Computed values

Compound & Symmetry & System & Method & Remark & Work function [eV] \\
\hline
BiSb$_2$Te$_4$ & R$\bar{3}$m & free-standing 2D crystal, 2-layer-thick film & HSE06+D3(BJ) & - & 4.31 \\
V$_8$W(101) surface & I4/mmm & film thickness 11.3 Å & DFT-PBEsol & - & 3.96 \\
Y2RhGa3 & - & (10-10) film, about 14 Å thick (on the ordered crystal's own axes), with Pb for the outermost Ga & DFT (r2SCAN) & - & 3.13 \\
Y$_3$AgZn$_2$(101) surface & P4/mmm & film thickness 6.7 Å & DFT-PBEsol & - & 3.40 \\
ordered LaP$_{0.2}$Sb$_{0.8}$(100) surface & I4/mmm & film thickness 9.0 Å & DFT-PBEsol & - & 3.50 \\
ordered CuS$_{0.5}$Te$_{0.5}$ & P4mm & free-standing 2D crystal, 1-layer-thick film & rev-vdW-DF2 & doubtful & 6.27 \\
CaAg$_3$In(100) surface & I4mm & film thickness 4.1 Å & DFT-PBEsol & - & 3.56 \\
TiRh$_6$Al$_5$(010) surface & Cmmm & film thickness 6.3 Å & DFT (LDA) & - & 5.06 \\
LaAu$_2$(110) surface & Imma & film thickness 7.8 Å & DFT-PBEsol & - & 3.48 \\
Ag3Cu2 & R-3m & (10-11) surface, 12.0 Å film & DFT (r2SCAN) & - & 4.21 \\
CoCu$_2$Al & - & (11$\bar{2}$0)-cut slab, roughly 8 Å in thickness, outermost Al sites occupied by Sn & DFT (LDA) & - & 4.38 \\
Co2NiGa3 & P4/mmm & (110) surface, 3.9 Å film & r2SCAN+rVV10 & - & 4.63 \\
BaLa$_2$Zn$_3$(110) surface & P4/mmm & film thickness 8.0 Å & r2SCAN+SOC & - & 2.81 \\
Fe2AgS3 & - & (001) film, about 11 Å thick & DFT-PBEsol & - & 5.20 \\
NbWS$_2$Se$_2$ & C2/m & free-standing 2D crystal, 1-layer-thick film & optB88-vdW & doubtful & 5.85 \\
BaSr$_4$Ca(110) surface & P4/mmm & film thickness 13.3 Å & r2SCAN+SOC & doubtful: the cells may differ in a second way, such as a distortion that only some of them made, so their differences needn't come from the stated change & 2.57 \\
NbW$_3$Mo$_8$(010) surface & Cmmm & film thickness 4.7 Å & hybrid DFT (HSE06) & - & 3.91 \\
Heusler YCu$_2$In(110) surface & Fm$\bar{3}$m & film thickness 9.2 Å & DFT-PBEsol & - & 3.71 \\
SrPtSb(11$\bar{2}$0) surface & P$\bar{6}$m2 & film thickness 4.5 Å & MS-B86bl & - & 3.62 \\
SrPd$_5$Bi$_2$ & - & (001)-cut slab, around 12 Å in thickness, indices relative to the ordered structure's axes, outermost Bi exchanged for Sb & hybrid DFT (HSE06) & - & 4.84 \\
TiNb$_2$Zn$_6$(10$\bar{1}$0) surface & P6/mmm & film thickness 12.6 Å & TM & - & 4.79 \\
Sr$_2$Pd$_2$In$_3$(001) surface & C2/m & film thickness 13.9 Å & DFT-PBEsol & - & 3.75 \\
Mo2S2SeTe & - & As substituting for S (site 2 of 2) in a sheet, 12.5% As & DFT-PBEsol & doubtful & 4.99 \\
BaZnAl2 & R-3m & (11-20) surface, 8.6 Å film & AM05 & - & 2.75 \\